Crystal  Symmetry  System  Method  Remark  Result
(10-10)-oriented hexagonal Ce1 Cu2 Mg1 surface  P63/mmc  3.9 Å thin film  DFT (PBEsol)  -  electronic density of states near the Fermi level (within about 0.2 eV) 6.864 states/eV per atom
(110)-oriented tetragonal Ni2 Ti3 surface  P4/mmm  6.3 Å thin film  r2SCAN+rVV10  doubtful  electronic density of states near the Fermi level (within about 0.2 eV) 1.209 states/eV per atom
(101)-oriented tetragonal Ag2 In1 Y3 surface  P4/mmm  13.7 Å thin film  DFT-LDA  -  electronic density of states near the Fermi level (within about 0.2 eV) 0.985 states/eV per atom
(110)-oriented cubic Sc1 Zn2 Zr1 surface  Fm-3m  9.3 Å thin film  HSE06 hybrid DFT  -  electronic density of states near the Fermi level (within about 0.2 eV) 0.631 states/eV per atom
(100)-oriented tetragonal Nb1 Ni8 surface  I4/mmm  15.0 Å thin film  DFT (PBEsol)  -  electronic density of states near the Fermi level (within about 0.2 eV) 1.398 states/eV per atom; spin polarisation near the Fermi level -44.33 %; maximum local spin moment 0.589 μ_B
ε1-Cu3Ge  Pmmn  (100) surface, 6.2 Å film  DFT (PBEsol)  -  electronic density of states near the Fermi level (within about 0.2 eV) 0.388 states/eV per atom
(010)-oriented orthorhombic Al2 Cu1 Ga1 Ir2 Ti3 surface  Amm2  18.6 Å thin film  r2SCAN+SOC  -  electronic density of states near the Fermi level (within about 0.2 eV) 0.522 states/eV per atom
Co3 Ni2 Pt1  -  (001)-cut slab, thickness ≈ 10 Å  DFT (PBEsol)  -  electronic density of states near the Fermi level (within about 0.2 eV) 1.284 states/eV per atom; maximum local spin moment 1.962 μ_B
BaAg3In  I4mm  (100) surface, 5.0 Å film  r2SCAN+SOC  -  electronic density of states near the Fermi level (within about 0.2 eV) 0.537 states/eV per atom
(010)-oriented orthorhombic Ti1 W3 surface  Immm  4.4 Å thin film  DFT-LDA  -  electronic density of states near the Fermi level (within about 0.2 eV) 1.250 states/eV per atom
Pd3CuGa2  P4/mmm  -  HISS+SOC  -  electronic density of states near the Fermi level (within about 0.2 eV) 0.272 states/eV per atom
(010)-oriented monoclinic Li1 Se4 Ti1 V1 surface  Cm  5.2 Å thin film  r2SCAN meta-GGA  -  electronic density of states near the Fermi level (within about 0.2 eV) 0.202 states/eV per atom; spin polarisation near the Fermi level 52.50 %; maximum local spin moment 1.659 μ_B
(110)-oriented tetragonal Hf2 Ru1 Ta1 surface  P4/mmm  4.5 Å thin film  MS1  -  electronic density of states near the Fermi level (within about 0.2 eV) 0.967 states/eV per atom
(100)-oriented tetragonal B2 Co2 Hf1 surface  I4/mmm  6.8 Å thin film  mBEEF  -  electronic density of states near the Fermi level (within about 0.2 eV) 0.535 states/eV per atom
YZrZn2  Fm-3m  (110) surface, 9.6 Å film  DFT-LDA  -  electronic density of states near the Fermi level (within about 0.2 eV) 1.061 states/eV per atom
(110)-oriented monoclinic In2 Zn4 Zr3 surface  C2/m  7.9 Å thin film  DFT (PBEsol)  -  electronic density of states near the Fermi level (within about 0.2 eV) 0.902 states/eV per atom
Ru5Ir4  I4/mmm  -  DFT-LDA  -  electronic density of states near the Fermi level (within about 0.2 eV) 0.920 states/eV per atom
Ag2TeS  Cmc21  -  vdW-DF3-opt1  -  electronic density of states near the Fermi level (within about 0.2 eV) 0.150 states/eV per atom
Sr2CuO2ClBr  I4mm  (100) surface, 3.9 Å film  r2SCAN meta-GGA  -  electronic density of states near the Fermi level (within about 0.2 eV) 0.213 states/eV per atom
cubic AmP (americium phosphide)  Fm-3m  -  PBEsol+SOC  -  electronic density of states near the Fermi level (within about 0.2 eV) 2.125 states/eV per atom; maximum local spin moment 5.631 μ_B; maximum magnitude of the site-projected orbital moment 1.162 μ_B
(0001)-oriented rhombohedral Mg4 Pd1 Zn2 surface  R-3m  14.4 Å thin film  DFT-LDA  -  electronic density of states near the Fermi level (within about 0.2 eV) 0.403 states/eV per atom
(11-20)-oriented trigonal C1 Ge1 Pb1 surface  P-3m1  3.9 Å thin film  DFT (PBEsol)  doubtful  electronic density of states near the Fermi level (within about 0.2 eV) 0.210 states/eV per atom
(11-20)-oriented hexagonal Co1 Ir1 Ru2 surface  P-6m2  6.7 Å thin film  r2SCAN meta-GGA  -  electronic density of states near the Fermi level (within about 0.2 eV) 1.111 states/eV per atom; spin polarisation near the Fermi level 1.42 %; maximum local spin moment 2.133 μ_B
(11-20)-oriented hexagonal Ca1 Hg2 surface  P6/mmm  7.3 Å thin film  TASK  doubtful  electronic density of states near the Fermi level (within about 0.2 eV) 0.752 states/eV per atom
(100)-oriented orthorhombic Ag1 Cu5 surface  Cmmm  10.9 Å thin film  DFT-LDA  -  electronic density of states near the Fermi level (within about 0.2 eV) 0.301 states/eV per atom
Sb2 Sc3 Te1  -  (010)-cut slab, ~12 Å thick ({110} of the parent cubic lattice), outermost Sb replaced by Bi  SOGGA  -  electronic density of states near the Fermi level (within about 0.2 eV) 0.678 states/eV per atom
(110)-oriented orthorhombic Co1 Ni3 Si4 surface  Pmc21  8.5 Å thin film  DFT (PBEsol)  -  electronic density of states near the Fermi level (within about 0.2 eV) 0.444 states/eV per atom
(11-20)-oriented rhombohedral ordered Ba0.5Sr0.5F surface  R-3m  11.0 Å thin film  HISS+SOC  -  electronic density of states near the Fermi level (within about 0.2 eV) 0.221 states/eV per atom
(100)-oriented monoclinic Co1 Ni1 Pd1 surface  C2/m  15.9 Å thin film  HSE06 hybrid DFT  -  electronic density of states near the Fermi level (within about 0.2 eV) 0.303 states/eV per atom; spin polarisation near the Fermi level -28.22 %; maximum local spin moment 2.266 μ_B
(10-10)-oriented trigonal In3 Ni1 Pd1 surface  P-3m1  3.8 Å thin film  DFT-LDA  doubtful  electronic density of states near the Fermi level (within about 0.2 eV) 0.768 states/eV per atom
(11-20)-oriented rhombohedral Fe2 La1 Si1 surface  R-3m  4.0 Å thin film  optPBE-vdW  -  electronic density of states near the Fermi level (within about 0.2 eV) 1.238 states/eV per atom; spin polarisation near the Fermi level -15.02 %; maximum local spin moment 2.016 μ_B
LaNi2Si2  P4/nmm  (100) surface, 8.1 Å film  HSE06 hybrid DFT  -  electronic density of states near the Fermi level (within about 0.2 eV) 0.258 states/eV per atom